At the r2SCAN level, the (01-12) surface of Mg2Ni3P (R-3m) (ending in NiP over Mg) shows a work function of 4.3 eV.
At the r2SCAN level, the (0001) surface of Ca3Y3ScS8 (R-3m) (ending in half a plane of Ca over S) shows a work function of 2.6 eV.
At the r2SCAN level, ZrRh(021) (Cmcm) (top layer ZrRh, then Zr) shows a work function of 3.6 eV.
According to r2SCAN, Zr3ZnIn2(100) (P4/mmm) (top layer 3 Zr, then ZnIn2) has a work function of 3.2 eV.
At the r2SCAN level, TbCo4B(10-11) (P6/mmm) (top layer Tb, then Co) shows a work function of 3.2 eV.
According to r2SCAN, V6ZnAl5(001) (Immm) (top layer V2Al, then Al) has a work function of 4.1 eV.
At the r2SCAN+rVV10 level, the (201) surface of Y4AuTe3 (Cmmm) (ending in Y over Y2AuTe3) shows a work function of 3.2 eV.
At the r2SCAN+rVV10 level, Tb16B4Br23(110) (C2/m) (top layer 6 Br (out of 9 Br), then 5 Tb) shows a work function of 4.6 eV.